With HSE06, we obtain for lead replacing ruthenium (PbRu) in pyrochlore Lu2Ru2O7 (substituted fraction x = 1/8) (remark: doubtful: it includes the strain energy of another functional's geometry) a substitution energy of 1.4 eV.

With PET-OMat-S (machine-learned potential), we obtain for germanium replacing antimony (GeSb) in Y2Sc2CSb2 [I4/mmm, no. 139] (substituted fraction x = 1/10) a substitution energy of 0.3 eV.

Calculations on cadmium replacing zinc (CdZn) in Mo3Zn [Pm-3n, no. 223] (substituted fraction x = 1/8) with HSE06 (remark: doubtful: the cell isn't fully relaxed) yield a substitution energy of 1.3 eV.

With r2SCAN+SOC, we obtain for tungsten replacing titanium (WTi) in Ti4N5 [I4/m, no. 87] (substituted fraction x = 1/16) (remark: doubtful: it includes the strain energy of another functional's geometry) a substitution energy of 2.7 eV.

Calculations on lithium replacing copper (LiCu) (site 1 of 2) in enargite-type Cu3SbS4 (substituted fraction x = 1/12) with r2SCAN yield a substitution energy of -1.8 eV.

Calculations on Tl substituting for Sn in rock-salt SnSe [Fm-3m] (1 in 16) with HSE06 (remark: doubtful: it includes the strain energy of another functional's geometry) yield a substitution energy of 0.0 eV.

With HSE06, we obtain for iron replacing nickel (FeNi) (11-fold site) in dinickel germanide [P6_3/mmc, no. 194] (substituted fraction x = 1/24) a substitution energy of 1.0 eV.

Calculations on Hf substituting for Ta (site 2 of 3) in ZrTaC2 [P3m1] (1 in 9) with PBEsol yield a substitution energy of -0.7 eV.

With r2SCAN, we obtain for lead replacing tin (PbSn) (site 2 of 8) in Sn8Si7C [Cm, no. 8] (substituted fraction x = 1/24) (remark: doubtful: it includes the strain energy of another functional's geometry) a substitution energy of 0.6 eV.

Calculations on Sn substituting for Zn in ZnTe [P6422] (1 in 12) with SevenNet-0 (machine-learned potential) yield a substitution energy of 0.2 eV.

With r2SCAN+D3(BJ)-ATM+SOC, we obtain for indium replacing zinc (InZn) (site 1 of 2) in beta-zinc diphosphide [P2_1/c, no. 14] (substituted fraction x = 1/8) a substitution energy of 1.3 eV.

With PET-MAD-S 1.6 (machine-learned potential), we obtain for gallium replacing zinc (GaZn) in ordered BaMg0.75Zn0.25 [P4/mmm, no. 123] (substituted fraction x = 1/4) a substitution energy of -0.6 eV.